transition-state theory on optB88-vdW//r2SCAN+rVV10 gives the reaction O-[C5H15N2Si]* + HfCl4 → O-HfCl3* + [C5H15N2Si]Cl at a full inhibitor layer of tris(dimethylamino)(methyl)silane (bound by SiMe(NMe2)3 + H* → SiC5H15N2* + C2H7N; 1.4 per nm²) on a-SiO<sub>2</sub> slab with 4.1 surface OH per nm² (1.45 nm² supercell, gas pressure 10 Pa) (remark: not checked against measurements; an unconfirmed saddle; one patch of a glass that a learned potential made; other bonds change too; the slab has a lower form; with estimated vibrations) a log10 of the rate constant from the adsorbed state in s⁻¹ at 250 °C of -2.1.
transition-state theory on rev-vdW-DF2//r2SCAN+rVV10 gives the reaction RuO4 → RuO4* (in which the surface's Si-N bond parts) at a full inhibitor layer of methanesulfonic acid (bound by MeSO3H + NH2* → CH3SO3* + NH3; 3.4 per nm²) on non-crystalline Si<sub>3</sub>N<sub>4</sub> with 4.3 surface NH<sub>2</sub> and 4.3 surface NH per square nanometer (1.16 nm² supercell, gas pressure 10 Pa) (remark: not checked against measurements; a structure isn't fully relaxed; from a constrained structure, not a true saddle; its edge-sharing tetrahedra may be unusually reactive; its electronic state is in doubt; one patch of a glass that a learned potential made; other bonds change too; the slab has a lower form; with estimated vibrations) a log10 of the rate constant from the adsorbed state in s⁻¹ at 250 °C of -42.4.
transition-state theory on HSE06-D3(BJ)//r2SCAN+rVV10 gives the reaction O-[C3H9Si]* + MoF6 → O-MoF5* + [C3H9Si]F at a full inhibitor layer of (dimethylamino)trimethylsilane (bound by SiMe3(NMe2) + H* → SiC3H9* + C2H7N; 2.7 per nm²), less one molecule per cell, on amorphous Al2O3 with 7.2 OH per nm² (1.11 nm² cell, gas at 10 Pa) (remark: not checked against measurements; an unconfirmed saddle; one patch of a glass that a learned potential made; the slab has a lower form; with estimated vibrations) a log10 of the rate constant from the adsorbed state in s⁻¹ at 400 °C of 3.6.